A V_{C} (q = 0) center (site 3 of 3) in ordered Hf0.875Ti0.125C (space group C2/m) (32-atom supercell, referenced to the pure elements) was studied in r²SCAN, where its defect formation enthalpy ΔHf equals 1.66 eV.

A Br_{S} center (site 2 of 5) in W2Nb2S5Te3 (space group Cm) (on 1 of 10 sublattice sites) was studied in r2SCAN+D3(BJ), where its a-axis lattice constant equals 26.49 Å, its lattice parameter b equals 3.388 Å, its unit cell dimension c equals 5.830 Å, its mean dopant-site bond length (CN = 3) equals 2.576 Å and its volume change per atom equals 0.093 %.

Within GGA-PBEsol, Ga2In3As2Sb3 (space group C2) is found to have a volume per atom of 29.5 Å³ per atom.

Within BEEF-vdW, a neutral H interstitial in Ba2AgZn3In4 (space group P-4m2) (30-atom cell, from the pure elements) (remark: doubtful: it includes the strain energy of another functional's geometry) is found to have a defect formation enthalpy ΔHf of 0.19 eV.